Simulation summary

PBE+D3(BJ) predicts that neutral antisite sulfur on the molybdenum sublattice in NbMo$_{2}$SnS$_{8}$ in P$\bar{6}$m2 (36-atom cell) has a mean outward shift of the defect site's first shell of neighbours of 0.096 Å and a largest shift of a host atom of 0.215 Å.